Ba2RuAlO6 (barium ruthenium aluminum oxide) in No. 166, neutral antisite ruthenium on the aluminum sublattice (site 1 of 2), 40-atom cell
functional: r2SCAN
remark: not the ground state; doubtful: the moment doesn't fit the electron count, so bands are partly filled on this k-mesh
net spin moment of the cell: 12.75 μB
largest spin moment on one atom: 1.700 μB

beta-GaS in P63/mmc, Pb substituting for S, 1 in 16
functional: rev-vdW-DF2
remark: doubtful: the moment doesn't fit the electron count, so bands are partly filled on this k-mesh
net spin moment of the cell: 0.625 μB
largest spin moment on one atom: 0.113 μB

LTO La2NiO4, lead-on-lanthanum substitution, 12.5% Pb
functional: r2SCAN
remark: doubtful
net spin moment of the cell: 7 μB
largest spin moment on one atom: 1.493 μB

Ga4Te2SeS, neutral vacant gallium site (site 6 of 8) in a sheet, 32-atom cell
functional: PBEsol
remark: doubtful
net spin moment of the cell: 0.333 μB
largest spin moment on one atom: 0.061 μB

Hf2SnS2Se4 in No. 156, phosphorus-on-selenium substitution (site 2 of 4), 1 in 16
functional: optB88-vdW
remark: doubtful
net spin moment of the cell: 0.011 μB
largest spin moment on one atom: 0.001 μB

YGaAl2N4 (yttrium gallium aluminum nitride) in No. 6, neutral vacant nitrogen site (next to 1 Al, 2 Ga and 1 Y), 32-atom cell
functional: PBEsol
net spin moment of the cell: 0.926 μB
largest spin moment on one atom: 0.053 μB

pseudobrookite-type magnesium dititanate, copper-on-magnesium substitution, 1 in 6
functional: r²SCAN+rVV10
net spin moment of the cell: 1 μB
largest spin moment on one atom: 0.696 μB

MgFePd6 in P4/mmm, Ag substituting for Mg, 1 in 4
functional: HSE06
remark: doubtful
net spin moment of the cell: 20.22 μB

Ga2Al2B3As7 in No. 119, sulfur-on-arsenic substitution (site 1 of 4), 7.14% S
functional: LDA
remark: doubtful
net spin moment of the cell: 0.412 μB
largest spin moment on one atom: 0.164 μB

Ga6P2AsSb3 in P3m1, neutral Ga vacancy (next to 3 As and 1 Sb), 36-atom cell
functional: r2SCAN
remark: doubtful: the moment doesn't fit the electron count, so bands are partly filled on this k-mesh
net spin moment of the cell: 0.603 μB
largest spin moment on one atom: 0.085 μB

Be3ZnTe4 (beryllium zinc telluride) in No. 215, gallium-on-beryllium substitution, 1 in 12
functional: DD-r²SCANH
remark: doubtful
net spin moment of the cell: 0.500 μB
largest spin moment on one atom: 0.126 μB

dirubidium rhodizonate (RbC3O3) in No. 12, neutral vacant rubidium site, 28-atom cell
functional: PBEsol+D3
net spin moment of the cell: 0.973 μB
largest spin moment on one atom: 0.059 μB